DFT results

Task: estimate the r2SCAN+U result for Mn2FeGaO6 [P1] (at 300 K).
Answer: cubic forces at classical thermal displacements percent of harmonic 16, four phonon percent of heat carrying phonons scattering 6 and tunnelling percent of conductivity 6

Q: What does r²SCAN give for YbZn2Sb2 [P-3m1]?
A: The electron phonon coupling lambda is 0.12, the three lowest branches share of lambda is 55 %, the superconducting temperature is 0.00 K, the superconducting temperature anisotropic is 0.00 K, the Sommerfeld coefficient with phonon enhancement is 2.6 mJ/(K² mol of formula units) and the states of both spins at Fermi level is 0.19 per eV per atom.

Q: What does r2SCAN+rVV10 and r2SCAN give for NaH6TeO6F [R3]?
A: The elastic constant (C11) is 62.0 GPa, the elastic constant (C12) is 20.9 GPa, the elastic constant (C13) is 33.5 GPa, the elastic constant (C33) is 92.1 GPa, the elastic constant (C44) is 25.4 GPa and the elastic constant (C14) is -6.8 GPa.

Q: What does r2SCAN and r2SCAN+rVV10 give for CH3Cl3Te [P21/c]?
A: The electronic permittivity is 3.51, the ionic permittivity is 3.89, the refractive index is 1.87, the birefringence is 0.225, the reflectance below the gap is 0.092 and the electronic polarisability is 16.0 Å³ per formula unit.